Simulation summary

r²SCAN run on cubic Cs₂RbRuF₆ (space group Fm-3m) finished: nearest-neighbour Ru–F distance = 2.00 Å, nearest-neighbour Rb–F distance = 2.64 Å, nearest-neighbour Cs–F distance = 3.30 Å
r²SCAN run on tetragonal TaVRu₂ (space group P4/mmm) finished: nearest-neighbour V–Ru distance = 2.54 Å, nearest-neighbour Ta–Ru distance = 2.81 Å
r2SCAN+U run on tetragonal Mg₂MnF₆ (space group P4₂/mnm) finished: nearest-neighbour Mg–F distance = 1.99 Å, nearest-neighbour Mn–F distance = 2.09 Å
r2SCAN+rVV10 run on CsLiPuBr6 (space group P-31c) finished: nearest-neighbour Li–Br distance = 2.73 Å, nearest-neighbour Pu–Br distance = 2.76 Å, nearest-neighbour Cs–Br distance = 3.56 Å
r2SCAN+rVV10 run on orthorhombic BaSbAs (space group Amm2) finished: As–As nearest-neighbor distance = 2.54 Å, Sb–Sb nearest-neighbor distance = 2.93 Å, nearest-neighbour Ba–As distance = 3.42 Å
r²SCAN run on hexagonal Ti₆Si₂B (space group P-62m) finished: nearest-neighbour Ti–B distance = 2.31 Å, nearest-neighbour Ti–Si distance = 2.64 Å
r²SCAN run on LiTlIrF6 (space group C2/c) finished: nearest-neighbour Ir–F distance = 1.93 Å, nearest-neighbour Li–F distance = 1.98 Å, nearest-neighbour Tl–F distance = 2.72 Å
r²SCAN run on orthorhombic Sc₇As₂Te₂ (space group Imm2) finished: nearest-neighbour Sc–As distance = 2.70 Å, nearest-neighbour Sc–Te distance = 2.90 Å
r2SCAN+rVV10 run on orthorhombic Cu₂AlCl₆ (space group Ibam) finished: nearest-neighbour Al–Cl distance = 2.16 Å, nearest-neighbour Cu–Cl distance = 2.20 Å
r²SCAN run on monoclinic RuPdAs₆ (space group C2/m) finished: nearest-neighbour Ru–As distance = 2.43 Å, As–As nearest-neighbor distance = 2.48 Å, nearest-neighbour Pd–As distance = 2.49 Å
r2SCAN+U run on rhombohedral K₂Ni(CO₃)₂ (space group R-3m) finished: nearest-neighbour C–O distance = 1.29 Å, nearest-neighbour Ni–O distance = 2.09 Å, nearest-neighbour K–O distance = 2.72 Å
r²SCAN run on Zr4RhPd (space group P4/mmm) finished: nearest-neighbour Zr–Rh distance = 2.85 Å, nearest-neighbour Zr–Pd distance = 2.90 Å
r2SCAN+rVV10 run on triclinic KHg₂SnBr₈ (space group P-1) finished: nearest-neighbour Hg–Br distance = 2.53 Å, nearest-neighbour Sn–Br distance = 2.71 Å, nearest-neighbour K–Br distance = 3.21 Å
r2SCAN+rVV10 run on monoclinic C₁₆H₁₆I₂O₁₄Zn₂ (space group C2) finished: nearest-neighbour H–O distance = 0.96 Å, nearest-neighbour H–C distance = 1.08 Å, nearest-neighbour C–O distance = 1.24 Å, C–C nearest-neighbor distance = 1.39 Å, nearest-neighbour Zn–O distance = 1.98 Å, nearest-neighbour C–I distance = 2.10 Å
r2SCAN+rVV10 run on RaSrBiAt (space group R3m) finished: nearest-neighbour Sr–Bi distance = 3.34 Å, nearest-neighbour Ra–Bi distance = 3.53 Å, nearest-neighbour Sr–At distance = 3.69 Å
r²SCAN run on tetragonal Rh₃PtIn₄ (space group I4/mmm) finished: nearest-neighbour Rh–In distance = 2.78 Å, nearest-neighbour Pt–In distance = 2.80 Å
r²SCAN run on cubic Cr₆RuSi (space group Pm-3) finished: Cr–Cr nearest-neighbor distance = 2.25 Å, nearest-neighbour Cr–Si distance = 2.58 Å, nearest-neighbour Cr–Ru distance = 2.62 Å
r²SCAN run on Cu2Au3Zn (space group Cmmm) finished: nearest-neighbour Cu–Au distance = 2.66 Å, nearest-neighbour Au–Zn distance = 2.67 Å
r²SCAN run on tetragonal Ba₂NiPt₄Sn₃ (space group P-4m2) finished: nearest-neighbour Ni–Pt distance = 2.66 Å, nearest-neighbour Pt–Sn distance = 2.66 Å, nearest-neighbour Ba–Ni distance = 3.50 Å
r²SCAN run on rhombohedral Mg₂Al₃Sn (space group R-3m) finished: Al–Al nearest-neighbor distance = 2.66 Å, nearest-neighbour Al–Sn distance = 2.94 Å, nearest-neighbour Mg–Al distance = 3.12 Å
r2SCAN+rVV10 run on monoclinic Rb₂Li₂ThTe₄ (space group C2/m) finished: nearest-neighbour Li–Te distance = 2.77 Å, nearest-neighbour Th–Te distance = 3.13 Å, nearest-neighbour Rb–Te distance = 3.69 Å
r²SCAN run on tetragonal LaGdCu₂O₂Se₂ (space group P4mm) finished: nearest-neighbour Gd–O distance = 2.28 Å, nearest-neighbour La–O distance = 2.37 Å, nearest-neighbour Cu–Se distance = 2.49 Å
r²SCAN run on tetragonal MoPd₅Cu₄ (space group P4/mmm) finished: nearest-neighbour Pd–Cu distance = 2.59 Å, nearest-neighbour Mo–Pd distance = 2.74 Å
r2SCAN+U run on monoclinic Na₃WF₇ (space group Cm) finished: nearest-neighbour W–F distance = 2.00 Å, nearest-neighbour Na–F distance = 2.23 Å
r2SCAN+rVV10 run on Ba2CuAg3Sb4 (space group P-4m2) finished: nearest-neighbour Ag–Sb distance = 2.73 Å, nearest-neighbour Cu–Sb distance = 2.77 Å, nearest-neighbour Ba–Cu distance = 3.62 Å
r²SCAN run on tetragonal LaAlGe (lanthanum aluminum germanide) (space group I4₁md) finished: nearest-neighbour Al–Ge distance = 2.46 Å, nearest-neighbour La–Ge distance = 3.29 Å
r²SCAN run on monoclinic Ca₈NiPd₂ (space group Cm) finished: nearest-neighbour Ca–Pd distance = 2.88 Å, nearest-neighbour Ca–Ni distance = 2.93 Å
r²SCAN run on monoclinic TlAcW₂O₈ (space group C2/c) finished: nearest-neighbour W–O distance = 1.78 Å, nearest-neighbour Ac–O distance = 2.52 Å, nearest-neighbour Tl–O distance = 2.83 Å
r²SCAN run on hexagonal CaCuIn (space group P-62m) finished: nearest-neighbour Cu–In distance = 2.77 Å, nearest-neighbour Ca–Cu distance = 3.04 Å
r²SCAN run on monoclinic KNiSnS₃ (space group P2₁/m) finished: nearest-neighbour Ni–S distance = 2.26 Å, nearest-neighbour Sn–S distance = 2.56 Å, nearest-neighbour K–S distance = 3.26 Å
r²SCAN run on hexagonal Y₃Cu₄Si₂ (space group P-62m) finished: Cu–Cu nearest-neighbor distance = 2.61 Å, nearest-neighbour Cu–Si distance = 2.62 Å, nearest-neighbour Y–Cu distance = 2.75 Å
r2SCAN+rVV10 run on triclinic C₁₅H₁₆ClCuN₃O₂ (space group P-1) finished: nearest-neighbour Cu–Cl distance = 2.23 Å